Simulation summary

[r²SCAN+rVV10] RbNpSn2Br8 (space group P2/m, no. 10): electron effective mass along [010] = 1.0 m0, effective mass of electrons at an angle of 20° to the crystallographic c axis = 3.7 m0, effective mass of conduction electrons along a direction inclined 20° to the reciprocal lattice vector a* = 12 m0
[r²SCAN+rVV10] Sr5MnS6 (space group C2/m): effective mass of electrons at an angle of 4° to the crystallographic c axis = 0.58 m0, conduction-band effective mass normal to that direction = 0.51 m0
[r²SCAN+rVV10] C17H14CuN3S (space group P-1, no. 2): electron effective mass along a direction 18° from [100] = 7.3 m0, conduction-band effective mass at 19° from the normal to the (001) plane = 15 m0, electron effective mass at 6° from the normal to the ac plane = 38 m0
[r²SCAN+rVV10] Fr5CuO2Se (space group P4/mmm): m_e* (∥ ab) = 0.50 m0, electron m* (∥ c) = 0.38 m0
[r2SCAN meta-GGA] SrZnSnF6 (space group P312, no. 149): m_e* (∥ ab) = 0.78 m0, electron m* (∥ c) = 0.60 m0
[r²SCAN+U+rVV10] Tl2PbMnCl6 (space group P-1, no. 2): electron effective mass along an axis tilted 27 degrees from [10−1] = 0.68 m0, conduction-band effective mass at 11° from the normal to the (001) plane = 0.83 m0, conduction-band effective mass at 6° to the b direction = 1.6 m0
[r2SCAN meta-GGA] K5BiO5 (space group C2, no. 5): conduction-band effective mass at 13° from the normal to the (001) plane = 0.50 m0, electron effective mass along a direction 13° from [100] = 0.60 m0, electron effective mass along [010] = 0.61 m0
[r2SCAN meta-GGA] CaPdO3 (space group P2_1/m, no. 11): electron effective mass along [010] = 1.7 m0, conduction-band effective mass at 8° from the normal to the (001) plane = 3.0 m0, electron effective mass along a direction 8° from [100] = 5.5 m0
[r2SCAN meta-GGA] Li2PuSbSe4 (space group P2/m): electron effective mass along an axis tilted 3 degrees from [101] = 6.1 m0, electron effective mass along [010] = 13 m0, electron effective mass along an axis tilted 5 degrees from [10−1] = 36 m0
[r²SCAN+rVV10] C18H6F10 (space group P-1, no. 2): electron effective mass along an axis tilted 9 degrees from [1−11] = 1.0 m0, electron effective mass along an axis tilted 12 degrees from [10−1] = 15 m0, electron effective mass along an axis tilted 9 degrees from [110] = 22 m0
[r²SCAN+U] Rb2CuNiO4 (space group Fdd2, no. 43): effective mass of electrons along the crystallographic a axis = 0.67 m0
[r²SCAN+rVV10] NaBiPaS4 (space group Imma, no. 74): electron effective mass along [010] = 5.0 m0, electron m* (∥ c) = 5.0 m0, effective mass of electrons along the crystallographic a axis = 12 m0